Computed values

When the reaction Ru(MeCp)* → Ru(cyclo[C(CH2)CHCHCHCH])* + H* on Ru(0001) is calculated with optB88-vdW//rev-vdW-DF2 (remark: the same calculation in rev-vdW-DF2 missed its lab check), the energy barrier for the surface reaction from the adsorbed initial state is 0.87 eV.
When the reaction MoCpN* → MoN* + (Cp)* on Mo(110) is calculated with r2SCAN+rVV10//rev-vdW-DF2 (remark: the same calculation in rev-vdW-DF2 missed its lab check), the energy barrier for the surface reaction from the adsorbed initial state is 0.87 eV.
We ran optB88-vdW//rev-vdW-DF2 on the dissociation of adsorbed CH3N into adsorbed CH2N and H on Rh(111) (remark: the same calculation in rev-vdW-DF2 missed its lab check) and found that its energy barrier for the surface reaction from the adsorbed initial state is 1.00 eV.
We ran RPBE//rev-vdW-DF2 on the dissociation of adsorbed Ir(CH2CHCH2) into adsorbed Ir(CH2CHCH) and H on Ir(111) and found that its energy barrier for the surface reaction from the adsorbed initial state is 1.18 eV.